With r2SCAN+rVV10, we obtain for Mg2Zn5Al2(Br2Cl)2(OH)14F4 in P-1, no. 2 an E_form of -1.70 eV per atom.
With r2SCAN+rVV10, we obtain for ThBiSb in P4/nmm an E_form of -0.84 eV per atom.
Calculations on RbZn2Sb2 in P-3m1, no. 164 with r2SCAN yield an E_form of -0.29 eV per atom.
With r2SCAN+rVV10, we obtain for BaSn5S6 in P21 an E_form of -0.82 eV per atom.
With r2SCAN, we obtain for RuBO3 in R-3c an E_form of -1.75 eV per atom.
With r2SCAN, we obtain for Ti4NbO5 in P4/mmm, no. 123 an E_form of -2.58 eV per atom.
As measured, Na2W2O7 (Cmce) has a formation enthalpy of -2.266 eV/atom (298 K). With r2SCANh, we obtain for Na2W2O7 in C2, no. 5 an E_form of -2.28 eV per atom.
With r2SCAN, we obtain for ScV4C4H in I4/m, no. 87 an E_form of -0.64 eV per atom.
Calculations on HgS2 in C2/c, no. 15 with r2SCAN yield an E_form of -0.04 eV per atom.
Calculations on Zr8ON6 in Fm-3m, no. 225 with r2SCAN yield an E_form of -1.89 eV per atom.
With rev-vdW-DF2, we obtain for PF3 in P63mc an E_form of -2.38 eV per atom.
Calculations on Li3OF in R-3c, no. 167 with r2SCAN yield an E_form of -2.37 eV per atom.
Calculations on Nb4Sn in Cmmm with r2SCAN yield an E_form of -0.12 eV per atom.
Calculations on LiMnF3 in R-3, no. 148 with r2SCAN+U yield an E_form of -3.00 eV per atom.
Calculations on Te4Se in P3121, no. 152 with r2SCAN+rVV10 yield an E_form of -0.01 eV per atom.
With r2SCAN, we obtain for Li2Zr2Rh2TlSb in P-4m2, no. 115 an E_form of -0.69 eV per atom.
With PBEsol, we obtain for Nb3Ga in Cmcm, no. 63 an E_form of -0.23 eV per atom.
With r2SCAN+rVV10, we obtain for BaBi2 in I4/mmm an E_form of -0.69 eV per atom.
When Sb2O3 (Fd-3m) is measured, the formation enthalpy is -344.3 kcal/mol for Sb4O6 (senarmontite, 298 K). With r2SCAN, we obtain for senarmontite (Sb2O3) an E_form of -1.41 eV per atom.
Calculations on WMoSe4 in P-6m2, no. 187 with HSE06+D3 yield an E_form of -0.69 eV per atom.
With r2SCAN+D4, we obtain for Hf4N3F2 in P-3m1, no. 164 an E_form of -2.25 eV per atom.
With r2SCAN+rVV10, we obtain for MgAgSb in I-4c2 an E_form of -0.26 eV per atom.
With r2SCAN, we obtain for GaPF6 in R-3, no. 148 an E_form of -2.56 eV per atom.
Calculations on BeGa2O4 in Pnma with r2SCAN yield an E_form of -2.33 eV per atom.